Compound & Case & Functional & Remark & Result \\
\hline
α-cristobalite SiO2(101) with 4.9 single silanols per nm² & reaction O-V(NMe2)3* → O-VH(NMe2)2* + MeN=CH2 (β-hydride elimination; following O-H* + V(NMe2)4 → O-V(NMe2)3* + HNMe2; the grafted V is bonded to one O of the surface), 1.63 nm² cell & ωB97M-V//r2SCAN+rVV10 with a CCSD(T) cluster correction & not checked against measurements; the reference surface isn't in its lowest form & desorption energy of the gaseous product 1.01 eV \\
β-Si$_3$N$_4$ (0001) slab with 6.0 surface NH$_2$ and 6.0 surface NH per square nanometer & etch step (*N)2SiF2 + HF(g) + HF(g) → (*N)SiF3 + *NH + HF(g) (HF breaking the Si-N back bond, with a second HF as the proton's relay; once the site has reacted with 1 HF; the site also has a dative bond to *NH2), 1.50 nm² cell & rev-vdW-DF2//r2SCAN+rVV10 & not checked against measurements; a better way to the gas may need less & product desorption energy 0.48 eV \\